Calculated properties

Task: estimate the r2SCAN+rVV10 result for AsBr3CaSn (R3m).
Answer: net magnetic moment 0.00 μB/atom

Q: What does r2SCAN meta-GGA give for AlB2Mo2Re (I-4m2)?
A: The net magnetic moment is 0.00 μB/atom.

Q: What does rev-vdW-DF2 give for F6Hg3Po (P1)?
A: The net magnetic moment is 0.00 μB/atom.

Task: estimate the r2SCAN meta-GGA result for Li2NbO2Pd (P-6m2).
Answer: net magnetic moment 0.00 μB/atom

Task: estimate the r2SCAN+rVV10 result for AcBiBr6 (P-6).
Answer: net magnetic moment 0.00 μB/atom

Q: What does r2SCAN meta-GGA give for AsCa2O6Sc (P21/c)?
A: The net magnetic moment is 0.00 μB/atom.

Q: What does r2SCAN+rVV10 give for BaHgS2 (R-3m)?
A: The net magnetic moment is 0.00 μB/atom.

Q: What does r2SCAN+rVV10 give for H6Na2NiTi (P4mm)?
A: The net magnetic moment is 0.00 μB/atom.